Formula  System  Theory  Remark  Result
otherwise H-terminated Si(001)-(2×1) with rebonded SB steps  reaction PH2C(CH3)3(g) → PHC(CH3)3* + H* (dissociative adsorption) at two neighbouring rebonded atoms at a step's foot (bare Si and bare Si), surface cell area 4.73 nm²  transition-state theory on HSE06-D3(BJ)//r2SCAN+rVV10  r2SCAN+rVV10 missed its lab check on barriers  lg(k/s⁻¹), adsorbed state → TS, at 400 °C 11.8; lg(k/s⁻¹), adsorbed state → TS, at 600 °C 12.0; lg(k/s⁻¹), adsorbed state → TS, at 800 °C 12.2; lg(k/s⁻¹), adsorbed state → TS, at 1000 °C 12.3
hydroxylated (101) surface of α-cristobalite SiO2, 4.9 OH nm⁻², all single silanols  reaction O-H* + SiMe3(NMe2) → O-SiMe2(NMe2)* + CH4 (first ligand exchange), surface cell area 1.63 nm²  transition-state theory on rev-vdW-DF2//r2SCAN+rVV10  r2SCAN+rVV10 missed its lab check on barriers; a higher saddle may lie on the way  lg(k/s⁻¹), adsorbed state → TS, at 100 °C -13.7; lg(k/s⁻¹), adsorbed state → TS, at 200 °C -8.2; lg(k/s⁻¹), adsorbed state → TS, at 300 °C -4.6; lg(k/s⁻¹), adsorbed state → TS, at 400 °C -2.0